ordered Cs1.5Rb0.5PbGe [I-42d, #122] / r²SCAN+rVV10 / formation energy from the elements -0.34 eV atom⁻¹
Al1 N2 Ti1 [P4/nmm, #129] / r²SCAN+rVV10 / formation energy from the elements -1.71 eV atom⁻¹
Ac3 Au3 Sb4 [I-43d, #220] / r2SCAN / formation energy from the elements -1.07 eV atom⁻¹
MgCo2ZnIn4 [Pnnm] / r2SCAN / formation energy from the elements -0.05 eV atom⁻¹
ZrO(SeO3) [Pnma] / r²SCAN+D4 / formation energy from the elements -2.30 eV atom⁻¹
AlRe2O6 [P42/mnm] / r2SCAN / formation energy from the elements -2.11 eV atom⁻¹
Ge1 N1 S1 [Pbcn, #60] / r2SCAN / formation energy from the elements -0.09 eV atom⁻¹
Li2 O9 Ta2 Te1 [R3c, #161] / HSE06 / formation energy from the elements -2.23 eV atom⁻¹